Simulation summary

formula & space group & system & functional & result \\
\hline
trigonal Hf3TiSe7Te & P3m1 & - & TM & density of states within about 0.4 eV of the Fermi level 0.216 states/eV per atom \\
monoclinic Nb2MoAl12 & Cm & under uniaxial strain of +1% in the [010] direction & r2SCAN & density of states within about 0.4 eV of the Fermi level 0.418 states/eV per atom; energy relative to the unstrained cell 0.918 meV/atom; uniaxial stress, positive in tension 1.928 GPa \\
trigonal Rh2Cu4Al9 & P-3m1 & - & LDA & density of states within about 0.4 eV of the Fermi level 0.211 states/eV per atom \\
Ti4CoCu8Al3 & P4/mmm & at 8 GPa & LDA & density of states within about 0.4 eV of the Fermi level 0.845 states/eV per atom; spin polarisation near the Fermi level -11.68 %; largest spin moment on one atom 1.106 μB \\
hexagonal HfTiAsSb & P63mc & - & HSE06 & density of states within about 0.4 eV of the Fermi level 0.429 states/eV per atom \\
tetragonal MgZr2ScRu2 & I4/mmm & - & v2-sregTM & density of states within about 0.4 eV of the Fermi level 0.604 states/eV per atom \\
monoclinic Nb4CoPt3Al4 & Pm & -2.4% [010] uniaxial strain, lateral dimensions fixed & r2SCAN & density of states within about 0.4 eV of the Fermi level 0.526 states/eV per atom; energy relative to the unstrained cell 7.185 meV/atom; uniaxial stress, positive in tension -6.125 GPa \\
rhombohedral Ba2SrRu3O9 & R-3m & pressure: 1.5 GPa & OFR2 & density of states within about 0.4 eV of the Fermi level 0.602 states/eV per atom \\